the aqueous cleavage of the Hf-N bond of Hf(NH2)3-NHHf(NH2)3 (a cluster model of a nitrogen-rich nitride of Hf) by HF (3 further explicit waters, etchant at 1 mol/L, a path on which the metal first binds the new group) was studied in LC-ωPBE-D3(BJ)/SMD//B3LYP-D4 (remark: this method missed its lab check; the change with temperature is unreliable; the metal has fewer neighbors than in many solids, so may react far more easily than its film; the metal may hold too few waters; ωB97M-V's barriers on metals are below measured ones; forms with a further bridge, which can be much lower, were left out), where its base-10 logarithm of the per-bond Eyring rate in s⁻¹ at 80 °C and an etchant concentration of 1 mol L⁻¹ equals 4.9.
the aqueous reaction Si(NH2)3-NHSiH3 + H2F3⁻ (Si–N scission, SiN_x cluster model) (3 further explicit waters, etchant at 1 mol/L, associative path) was studied in LC-ωPBE-D3(BJ)/SMD//B3LYP-D4 (remark: this method missed its lab check; the change with temperature is unreliable; probably overstates the barrier, as another protonated group would leave first; ωB97M-V's Si-N barriers are far below those from measured etch rates), where its base-10 logarithm of the per-bond Eyring rate in s⁻¹ at 80 °C and an etchant concentration of 1 mol L⁻¹ equals 7.1.
Within PBE0-D3(BJ)/SMD//B3LYP-D4, HF2⁻ attack on the germanium model cluster GeH(GeH3)2-H in water with cleavage of the Ge–H bond (3 further explicit waters, etchant at 1 mol/L, direct path with no adduct) (remark: this method missed its lab check; the change with temperature is unreliable; ωB97M-V's barriers for Ge and SiGe are far above those from measured etch rates) is found to have a base-10 logarithm of the per-bond Eyring rate in s⁻¹ at 80 °C and an etchant concentration of 1 mol L⁻¹ of -8.5.
Within r2SCAN-D4/SMD//B3LYP-D4, the aqueous cleavage of the Ge-Ge bond of GeH2F-GeH3 (a cluster model of germanium) by water (3 further explicit waters, in pure water, associative path) (remark: this method missed its lab check; the change with temperature is unreliable; ωB97M-V's barriers for Ge and SiGe are far above those from measured etch rates) is found to have a per-bond log10 TST rate (rate in s⁻¹) in water alone at T = 80 °C of -9.1 and a per-bond log10 TST rate (rate in s⁻¹) in water alone at T = 160 °C of -6.6.
Within LC-ωPBE-D3(BJ)/SMD//B3LYP-D4, Si-Si bond oxidation in an aqueous medium with ClO⁻ as the oxidant (silicon represented by a SiH2(SiH3)-SiH3 cluster) (3 further explicit waters, etchant at 1 mol/L, multistep oxidation) (remark: this method missed its lab check; the change with temperature is unreliable) is found to have a base-10 logarithm of the per-bond Eyring rate in s⁻¹ at 80 °C and an etchant concentration of 1 mol L⁻¹ of -0.6.
the aqueous cleavage of the Si-O bond of Si(OSiH3)2(CH3)-OSiH3 (a cluster model of a low-k organosilicate) by HF (3 further explicit waters, etchant at 1 mol/L, associative path) was studied in ωB97M-V/C-PCM//B3LYP-D4 (remark: this method missed its lab check; the change with temperature is unreliable), where its base-10 logarithm of the per-bond Eyring rate in s⁻¹ at 80 °C and an etchant concentration of 1 mol L⁻¹ equals -1.4.
Within r2SCAN-D4/SMD//B3LYP-D4, HCl-induced Hf–O bond scission in HfF3-OSi(OH)3 (a cluster representing hafnium silicate) in water (3 further explicit waters, etchant at 1 mol/L, its parts already together, a path on which the metal first binds the new group) (remark: this method missed its lab check; the change with temperature is unreliable; the metal has fewer neighbors than in many solids, so may react far more easily than its film; the metal may hold too few waters; ωB97M-V's barriers on metals are below measured ones; forms with a further bridge, which can be much lower, were left out) is found to have a log10 of the Eyring rate constant per bond (s⁻¹) at 80 °C and 1 M preassociated etchant of 8.5.
Within r2SCAN-D4/SMD//B3LYP-D4, H2SO4-mediated Si–O bond scission in the SiO2 model cluster Si(OSiH3)2(OH)-OSiH3 in water (3 further explicit waters, etchant at 1 mol/L, its parts already together, associative path) (remark: this method missed its lab check; the change with temperature is unreliable) is found to have a log10 of the Eyring rate constant per bond (s⁻¹) at 80 °C and 1 M preassociated etchant of 0.7 and a log10 of the Eyring rate constant per bond (s⁻¹) at 160 °C and 1 M preassociated etchant of 1.0.
HF-mediated Ga–N bond scission in the GaN model cluster GaCl2(H2O)-NH2 in water (3 further explicit waters, etchant at 1 mol/L, a path on which the metal first binds the new group) was studied in LC-ωPBE-D3(BJ)/SMD//B3LYP-D4 (remark: this method missed its lab check; the change with temperature is unreliable; the metal has fewer neighbors than in many solids, so may react far more easily than its film; the metal may hold too few waters; ωB97M-V's barriers on metals are below measured ones), where its base-10 logarithm of the per-bond Eyring rate in s⁻¹ at 80 °C and an etchant concentration of 1 mol L⁻¹ equals 3.3.
Ge-H bond cleavage in Ge(SiH3)F2-H (SiGe cluster model) by aqueous OH⁻ (3 further explicit waters, etchant at 1 mol/L, associative path) was studied in DLPNO-CCSD(T)/CBS//B3LYP-D4 plus ωB97M-V/SMD solvation (remark: this method missed its lab check; the change with temperature is unreliable; rough, as its top isn't a saddle; ωB97M-V's barriers for Ge and SiGe are far above those from measured etch rates), where its base-10 logarithm of the per-bond Eyring rate in s⁻¹ at 80 °C and an etchant concentration of 1 mol L⁻¹ equals -7.0.
Within LC-ωPBE-D3(BJ)/SMD//B3LYP-D4, the aqueous cleavage of the Si-O bond of Si(OSi(OH)3)F2-OSi(OH)3 (a cluster model of SiO2) by H3PO4 (3 further explicit waters, etchant at 1 mol/L, associative path) (remark: this method missed its lab check; the change with temperature is unreliable) is found to have a base-10 logarithm of the per-bond Eyring rate in s⁻¹ at 80 °C and an etchant concentration of 1 mol L⁻¹ of 4.6 and a base-10 logarithm of the per-bond Eyring rate in s⁻¹ at 160 °C and an etchant concentration of 1 mol L⁻¹ of 3.9.
Within r2SCAN-D4/SMD//B3LYP-D4, aqueous-phase Si–N bond cleavage by H2O in the silicon nitride model cluster Si(OH)3-NHSiH3 (3 further explicit waters, in pure water, associative path) (remark: this method missed its lab check; the change with temperature is unreliable; ωB97M-V's Si-N barriers are far below those from measured etch rates) is found to have a per-bond log10 TST rate (rate in s⁻¹) in water alone at T = 80 °C of 0.5 and a per-bond log10 TST rate (rate in s⁻¹) in water alone at T = 160 °C of 1.1.